Computed values

Calculations on a (100) slab of PtFe3 (space group #139) (9.1 Å thick film) with HSE06 hybrid DFT (remark: doubtful: the run may have ended in a false, metastable or unconverged electronic or spin state) yield a net spin moment of 2.46 μ_B/atom. With r2SCAN meta-GGA, we obtain for MgTbNi (space group Cmcm) a net spin moment of 2.13 μ_B/atom. With r2SCAN+rVV10, we obtain for VNiO4 (space group #12) a net spin moment of 0.17 μ_B/atom. Calculations on MgMnAu2 (space group P4/mmm) with BLYP yield a net spin moment of 1.00 μ_B/atom.